When a free-standing (001) film of 6 cation layers cut from polar orthorhombic (Pca21) Hf0.5Zr0.5O2 (polar axis c, Hf and Zr in alternate planes, with 1 HCl taken up on each face per 26 Å² cell, faces named by its polarization as cut) is calculated with r2SCAN+rVV10 (remark: not checked against measurements; the film left that phase as it relaxed, and what it became depends on the search), the percent change in the distance between cation planes 1 and 2 with respect to the bulk (counting from the positively polarized surface) is -8.8 %, the percent change in the distance between cation planes 2 and 3 with respect to the bulk (counting from the positively polarized surface) is 12.0 %, the percent change in the distance between cation planes 3 and 4 with respect to the bulk (counting from the positively polarized surface) is -9.1 %, the percent change in the distance between cation planes 4 and 5 with respect to the bulk (counting from the positively polarized surface) is 12.0 % and the percent change in the distance between cation planes 5 and 6 with respect to the bulk (counting from the positively polarized surface) is -8.8 %.

We ran r2SCAN+rVV10 on a substrate-free ZrO2 film 6 cation layers thick, cut parallel to the (001) plane of the tetragonal P42/nmc crystal (indexed on a 3.6 × 3.6 × 5.2 Å cell, with 4 H2O taken up on each face per 26 Å² cell) (remark: not checked against measurements; it may have no barrier to the lower form; only metastable) and found that its percent change in the distance between cation planes 1 and 2 with respect to the bulk (counting inward from each surface and averaging the two) is -0.3 %, its percent change in the distance between cation planes 2 and 3 with respect to the bulk (counting inward from each surface and averaging the two) is -0.1 % and its percent change in the distance between cation planes 3 and 4 with respect to the bulk (counting inward from each surface and averaging the two) is -0.1 %.

We ran r2SCAN+rVV10 on a theta-Al2O3 (001) slab model (space group C2/m, 4 cation layers, no substrate) (indexed on a 11.8 × 2.9 × 5.6 Å cell, bare) (remark: this method missed its lab check; it may have no barrier to the lower form; only metastable) and found that its percent change in the distance between cation planes 1 and 2 with respect to the bulk (counting inward from each surface and averaging the two) is 3.3 % and its percent change in the distance between cation planes 2 and 3 with respect to the bulk (counting inward from each surface and averaging the two) is -0.3 %.

When an isolated slab with 8 metal-atom layers built from bulk ferroelectric Pca21 HfO2 in the (101) orientation (polar axis c, at -3% biaxial strain, with 1 × (OH⁻ added on the positive face and H⁺ added on the negative face) per 34 Å² cell) is calculated with r2SCAN+rVV10 (remark: not checked against measurements), the percent change in the distance between cation planes 1 and 2 with respect to the bulk (counting from the positively polarized surface) is -8.0 %, the percent change in the distance between cation planes 2 and 3 with respect to the bulk (counting from the positively polarized surface) is -1.2 %, the percent change in the distance between cation planes 3 and 4 with respect to the bulk (counting from the positively polarized surface) is 0.2 %, the percent change in the distance between cation planes 4 and 5 with respect to the bulk (counting from the positively polarized surface) is 0.1 %, the percent change in the distance between cation planes 5 and 6 with respect to the bulk (counting from the positively polarized surface) is -1.3 % and the percent change in the distance between cation planes 6 and 7 with respect to the bulk (counting from the positively polarized surface) is 4.4 %.

When a substrate-free film of 4 cation layers cut parallel to (110) from crystalline SnO2 of the α-PbO2 structure type (Pbcn) (indexed on a 4.7 × 5.7 × 5.2 Å cell, bare) is calculated with r2SCAN+rVV10 (remark: this method missed its lab check), the percent change in the distance between cation planes 1 and 2 with respect to the bulk (counting inward from each surface and averaging the two) is -0.6 % and the percent change in the distance between cation planes 2 and 3 with respect to the bulk (counting inward from each surface and averaging the two) is -0.6 %.

When a free-standing (110) film of 8 cation layers cut from cubic (fluorite, Fm-3m) CeO2 (in-plane lattice relaxed, with areas as cut, bare) is calculated with r2SCAN+rVV10 (remark: this method missed its lab check), the percent change in the distance between cation planes 1 and 2 with respect to the bulk (counting inward from each surface and averaging the two) is -12.0 %, the percent change in the distance between cation planes 2 and 3 with respect to the bulk (counting inward from each surface and averaging the two) is 7.8 %, the percent change in the distance between cation planes 3 and 4 with respect to the bulk (counting inward from each surface and averaging the two) is -1.8 % and the percent change in the distance between cation planes 4 and 5 with respect to the bulk (counting inward from each surface and averaging the two) is 3.4 %.

We ran r2SCAN+rVV10 on a freestanding MgO thin film with (110) surfaces and 10 cation layers derived from the Fm-3m rocksalt structure (2×2 cell, with 7 H2O taken up on each face per 50 Å² cell) (remark: not checked against measurements) and found that its percent change in the distance between cation planes 1 and 2 with respect to the bulk (counting inward from each surface and averaging the two) is 3.7 %, its percent change in the distance between cation planes 2 and 3 with respect to the bulk (counting inward from each surface and averaging the two) is -1.4 %, its percent change in the distance between cation planes 3 and 4 with respect to the bulk (counting inward from each surface and averaging the two) is 0.5 %, its percent change in the distance between cation planes 4 and 5 with respect to the bulk (counting inward from each surface and averaging the two) is -0.2 % and its percent change in the distance between cation planes 5 and 6 with respect to the bulk (counting inward from each surface and averaging the two) is 0.1 %.

We ran r2SCAN+rVV10 on a substrate-free film of 6 cation layers cut parallel to (0001) from a wurtzite-type AlN crystal (P63mc) (2×2 cell, with 3 × (NH2⁻ added on the positive face and H⁺ added on the negative face) per 33 Å² cell) (remark: not checked against measurements) and found that its percent change in the distance between cation planes 1 and 2 with respect to the bulk (counting from the positively polarized surface) is 0.5 %, its percent change in the distance between cation planes 2 and 3 with respect to the bulk (counting from the positively polarized surface) is 0.4 %, its percent change in the distance between cation planes 3 and 4 with respect to the bulk (counting from the positively polarized surface) is 0.4 %, its percent change in the distance between cation planes 4 and 5 with respect to the bulk (counting from the positively polarized surface) is 0.4 % and its percent change in the distance between cation planes 5 and 6 with respect to the bulk (counting from the positively polarized surface) is 0.6 %.

We ran r2SCAN+rVV10 on a free-standing rutile (P42/mnm) GeO2(100) slab with 2 cation layers (bare) (remark: this method missed its lab check; the film left that phase as it relaxed, and what it became depends on the search) and found that its percent change in the distance between cation planes 1 and 2 with respect to the bulk (counting inward from each surface and averaging the two) is -4.7 %.

We ran r2SCAN+rVV10 on an isolated slab of 6 cation layers cut parallel to the (100) plane of β-Ga2O3 (space group C2/m) (indexed on a 12.2 × 3.0 × 5.8 Å cell, 2×1 cell, with 1 × (O replaced by 2 F) on each face per 35 Å² cell) (remark: not checked against measurements) and found that its percent change in the distance between cation planes 1 and 2 with respect to the bulk (counting inward from each surface and averaging the two) is 0.2 %, its percent change in the distance between cation planes 2 and 3 with respect to the bulk (counting inward from each surface and averaging the two) is -0.2 % and its percent change in the distance between cation planes 3 and 4 with respect to the bulk (counting inward from each surface and averaging the two) is -0.1 %.